DFT results

With PBEsol on r2SCAN geometries, we obtain for Al on Si's site (3.0 Å into the amorphous SiO2 from the electrode's outer plane; nearest its centre are Al at 0.0 Å, O at 1.7 Å and O at 1.7 Å) in a stack of W(110)–amorphous SiO₂–W(110) junction with O added at an areal density of 1.8 nm⁻² (remark: atoms' shifts narrowly missed their lab check; one small model of the interface; the stack has a lower, rebuilt form; includes a wider rearrangement of the stack) a defect-induced initial-state W 4f core-level shift for one atom 3.5 Å from the defect center of 0.23 eV, a defect-induced initial-state W 4f core-level shift for one atom 3.7 Å from the defect center of 0.39 eV, a defect-induced initial-state O 1s core-level shift for one atom 3.8 Å from the defect center of -0.33 eV and a defect-induced initial-state O 1s core-level shift for one atom 4.0 Å from the defect center of -0.23 eV.